Simulation summary

Within HSE06 hybrid DFT, an O dangling bond (backed by one Si) near the interface of SiO2 on 3C-SiC(001) (d_int = 3.6 Å (in a-SiO2, from interface #1)) (remark: one site in one model; its depth differs with its charge; this method missed its lab check) is found to have a transition level above valence band of 3C-SiC (0/-1) of 1.29 eV, a transition level below conduction band of 3C-SiC (0/-1) of 0.94 eV, a defect level (0/-1) above E_V of a-SiO2 of 3.40 eV and a (0/-1) charge transition level below the CBM of amorphous SiO2 of 4.08 eV.